Simulation summary

Calculations on In3IrLa4 (Pmm2) with DFT (r2SCAN) (remark: without LO-TO splitting) yield a maximum zone-center phonon frequency (no LO-TO splitting) of 151 1/cm. With PET-OMat-S+D3(BJ) (machine-learned potential), we obtain for LuO4Y (Cm) (remark: without LO-TO splitting) a maximum zone-center phonon frequency (no LO-TO splitting) of 878 1/cm. With DFT-PBEsol, we obtain for CdInAlSe3Te (P1) (+2.4% uniaxial strain along [100]) (remark: without LO-TO splitting) a maximum zone-center phonon frequency (no LO-TO splitting) of 351 1/cm. With DFT (r2SCAN), we obtain for Ag4Zn2InGa (Cmmm) (+1.5% uniaxial strain along [001], other dimensions held) (remark: without LO-TO splitting) a maximum zone-center phonon frequency (no LO-TO splitting) of 165 1/cm.